formula	space group	theory	volume [Å³/atom]
ReO2F3	Cmce, #64	r²SCAN+rVV10	15.0